1. KScMo2O8 [P-3m1], at a pressure of 1.5 GPa: CHGNet 0.3.0 (machine-learned potential) volume per atom 17.6 Å³/atom